Simulation summary

At the rev-vdW-DF2 level, Al(N(CH3)2)2(acac) adsorbed on Al/Ni-terminated NiAl(110) (acac: acetylacetonate) shows a nearest-neighbour Al_ads–Ni_surf distance of 2.67 Å, a d$_{min}$(Al_ads-Al_surf) of 3.05 Å, a nearest-neighbour N_ads–Al_surf distance of 2.04 Å, a maximum C–C bond distance in the adsorbate of 1.50 Å, a r$_{max}$(Al–O), adsorbate-internal bonds of 1.93 Å and a r$_{max}$(C–O), adsorbate-internal bonds of 1.30 Å.